Within HSE06 ΔSCF on r2SCAN geometries, a H–vacancy defect pair (H_i–V_Sn) in romarchite (OSn) (charge -1, atom: Sn with 4 O at 2.12 to 2.34 Å, 3.5 Å from the defect) (remark: such values missed their lab check, which had only other elements) is found to have a Sn 3d core-electron binding energy shift (ΔCEBE) relative to the pristine lattice of -0.43 eV.

Within DFT (PBEsol), rock salt AlN with Sc on 25% of the cation sites (stress-free, one quasi-random Al36Sc12N48 cell) (remark: the same calculation in r2SCAN+rVV10 missed its lab check) is found to have an energy relative to the wurtzite-type (B4) structure of 19.8 meV per formula unit.

Within LAK on r2SCAN geometries, an O atom (bonded to 1 In, 1 Ga and 1 Zn; to 1 In, 1 Ga and 2 Zn without the defect; 2.06 Å from the defect) at interstitial H (charge +1; as a hydroxyl; nearest metals Ga at 2.4 Å, Zn at 2.5 Å, In at 2.9 Å, Zn at 2.9 Å and Zn at 3.0 Å) in amorphous InGaZnO4 of low density (5.24 g/cm³) (remark: such values missed their lab check; a learned potential made the glass; includes a lasting rearrangement of the glass; the sign means little, as η is near 1) is found to have a C_Q(¹⁷O) of 3.89 MHz.

Within vdW-DF2, PO(OMe)3 adsorbed on bare Cu(111) (associative (non-dissociative) adsorption at 1.14 nm⁻²) (remark: the same calculation in r2SCAN+rVV10 missed its lab check) is found to have an E_ads (negative for stable adsorption) of -0.64 eV.

the bcc Mo(110) / 21.4 O atoms per nm² / bcc Mo(110) junction (listed from the bottom up, close-packed rows parallel) was studied in LAK + Landauer transport (remark: the same calculation in r2SCAN missed its lab check on sharp joins of pure metals; an idealized interface; a lower structure may exist), where its AR equals 3.59 fΩ m², its electron reflection coefficient R (mean) equals 80.0 % and its G/A (Landauer) equals 0.2229 ×10¹⁵ S/m².

Ta(NtBu)(NEt2)3 adsorbed on 4H-SiC(0001), with one OH on each top Si atom (associative (non-dissociative) adsorption at 0.56 nm⁻²) was studied in r2SCAN+rVV10 (remark: an idealized termination), where its q_ads (Bader, net) equals 0.03 e and its shift in the local vacuum level above the surface upon adsorption equals -0.11 eV.

Within r2SCAN+rVV10, the reaction HCOOH → CHO2* + H* (by C-H scission) on Ru(0001) (clean surface) (cell footprint 1.01 nm²) (remark: the saddle may be that of another motion) is found to have a d_TS(C–H) of the bond cleaved in the reaction of 1.09 Å and a lower bound on ν_imag of the transition state of 85 1/cm.

Within DFT (r2SCAN), P21/c ZrO2 with 3.12% of the cations replaced by Ca, charge-balanced by O vacancies at 1.56% site concentration (lattice-matched to the polar phase's (001) plane under +3% biaxial strain, own minimum-energy orientation, cation disorder from a single Zr31CaO63 SQS) (remark: not checked against measurements) is found to have a theoretical band gap E_g (counting any defect levels) of 4.20 eV.

Within DD-PBE0, V_O defect in amorphous In-Zn oxide, In/Zn = 1/3 (153-atom cell, configuration 5, Fermi energy at the conduction band edge, ½O2 reference) (remark: a learned potential made the glass; not checked against measurements) is found to have an E_form,min + E_mig (long-range), charge +2 of 3.93 eV.

a Si dangling bond (backed by three N) near the interface of Si3N4 on the polar faces of GaN (1.0 Å into the amorphous Si3N4 from interface 2, the N face, (000-1), of GaN against Si3N4) was studied in hybrid DFT (HSE06) (remark: one site in one model; shallow levels aren't counted), where its stable charge state at the VBM of GaN equals 1 e and its charge state with the lowest formation energy for E_F at the CBM of GaN equals 0.00 e.

Within ωB97M-V//ωB97X-D3(BJ), the gas-phase reaction Si(CH3)3(OCH3) + Si(OH)2(OSiH3)2 → Si(CH3)3(OSi(OH)(OSiH3)2) + CH3OH (second reactant: a molecular model of a geminal silanol; surface modeled: silica) (remark: not checked against measurements) is found to have an enthalpy of reaction at 298 K of -24.0 kJ/mol, a ΔG of reaction at 100 °C and 1 bar of -17.0 kJ/mol, a ΔG of reaction at 200 °C and 1 bar of -14.2 kJ/mol, a ΔG of reaction at 300 °C and 1 bar of -11.4 kJ/mol and a ΔG of reaction at 400 °C and 1 bar of -8.3 kJ/mol.

the aqueous cleavage of the Hf-O bond of Hf(OH)3-OHf(OH)3 (a cluster model of HfO2) by OH⁻ (4 further explicit waters, etchant at 1 mol/L, hydrolysis) was studied in r2SCAN-D4/SMD//B3LYP-D4 (remark: this method missed its lab check; the metal has fewer neighbors than in many solids, so may react far more easily than its film; the metal may hold too few waters; ωB97M-V's barriers on metals are below measured ones; forms with a further bridge, which can be much lower, were left out), where its Gibbs energy of activation at 25 °C taken as the largest increase from the reactants or any preceding minimum equals 45.3 kJ/mol and its lg(k/s⁻¹) per bond from Eyring theory at 25 °C and c(etchant) = 1 mol/L equals 4.9.

Within DFT (r2SCAN), a Se-on-O substitution (Se_O) in alpha-quartz O2Si [P3221, no. 154] (total magnetic moment 2 μB for q = +2 and 1 μB for q = +1, metastable configuration at q = +2) (remark: one vibration describes it poorly; such values missed their lab check) is found to have an effective phonon energy at charge +2, +2/+1 configuration coordinate of 52 meV, an electron–phonon coupling strength (Huang–Rhys factor) in charge state +1, from the geometry of charge state +2 of 43 and an effective phonon energy at charge +1, +2/+1 configuration coordinate of 34 meV.

Within r2SCAN + Landauer transport, the Σ3 (77-2)//(1 1 10) asymmetric tilt boundary about [1-10] in body-centered cubic tungsten (remark: this method missed its lab check; may not be converged) is found to have an AR of 1.63 fΩ m², a mean electron reflection probability for incidence from the (77-2) grain of 56.4 %, a mean electron reflection probability for incidence from the (1 1 10) grain of 59.6 % and a G/A (Landauer) of 0.3561 ×10¹⁵ S/m².

A Fe-on-Mo substitution (Fe_Mo) in tetragonal MoSi2 [I4/mmm, no. 139] was studied in RPBE, where its m_loc(Fe defect), sign relative to the total moment of the cell equals 1.41 Bohr magnetons.

Within PBE0-D3(BJ), the gas-phase reaction P(NEtMe)3 → P(NEtMe)2 + NEtMe is found to have a P-N bond distance to the departing ligand in the reactant complex of 1.736 Å, a total Wiberg-Mayer bond order to the leaving ligand of 0.83, a relaxed stretching force constant of the bond being broken of 332 N/m, a total Bader charge of the departing ligand in the reactant complex of -0.68 e and a vertical electronic dissociation energy (unrelaxed fragments) of 323 kJ/mol.